First-principles data

* V_O + H near the interface of a-HfO$_2$ on a-Al$_2$O$_3$, 0.9 Å into the amorphous HfO2 from interface 1: HISS (remark: one site in one model; the defect moves or rebonds away from this site; a lower structure may be missing; the passivant doesn't stay bonded at the defect; includes a wider rearrangement of the stack; not checked against measurements) passivation reaction energy (negative if exothermic) exchanging atoms with H2 molecules (Fermi level at mid-gap of amorphous HfO2) -0.45 eV
* S on N's site with added H near the interface of Al2O3 on GaN(0001), 4.1 Å into the GaN from interface 1, the Ga face, (0001), of GaN against Al2O3: DFT-r2SCAN (remark: one site in one model; its depth differs with its charge; not checked against measurements) passivation reaction energy (negative if exothermic) exchanging atoms with H2 molecules (Fermi level at mid-gap of GaN) 0.50 eV
* O vacancy with added 2 H near the interface of SiO2 on Si(001) (model 2), 5.2 Å into the amorphous SiO2 from interface 1: DFT-r2SCAN (remark: one site in one model; not checked against measurements) passivation reaction energy (negative if exothermic) exchanging atoms with H2 molecules (Fermi level at mid-gap of Si) -1.38 eV
* Ga DB (N_3 back-bonds) with added H near the Si$_3$N$_4$/GaN(1-100) interface, 0.6 Å into the GaN from interface 1: HISS (remark: one site in one model; a lower structure may be missing; not checked against measurements) passivation reaction energy (negative if exothermic) exchanging atoms with H2 molecules (Fermi level at mid-gap of GaN) 0.56 eV